rev-vdW-DF2 gives PbC₂O₄ (C2/c, #15) (+0.8% isotropic strain within the (010) plane) (remark: doubtful) a mean electron effective mass of 2.80 electron masses.